## Na2Li4CdCl8 (space group I4/mmm)
PBE results
average electron effective mass: 0.51 m_e

## tetragonal HfZrSiGeO8 (space group I-4, No. 82)
PBEsol results
average electron effective mass: 1.46 m_e

## epsilon-InSe (space group P-6m2, No. 187), isolated sheet, 2 layers
LDA results
average electron effective mass: 0.14 m_e

## tetragonal barium strontium tin oxide (Ba3SrSn4O12) (space group P-42m, No. 111)
PBE results
average electron effective mass: 0.26 m_e